| formula | symmetry | system | theory | theoretical lowest direct band-gap energy E_dir [eV] |
|---|---|---|---|---|
| ordered Hf0.5Zr0.5O2 | #115 | (001)-plane biaxial strain: +3% | GW (G₀W₀@PBE) | 5.259 |